First-principles data

Crystal & Symmetry & System & Method & Remark & QTAIM charge of the Gd atom with the defect in the +1 charge state [e] \\
\hline
3C-SiC & F-43m & Gd on C's site & r2SCAN & this charge state isn't settled & 1.22 \\
ZnInGaO4 & R3m & Gd on Zn's site & r2SCAN & - & 2.13 \\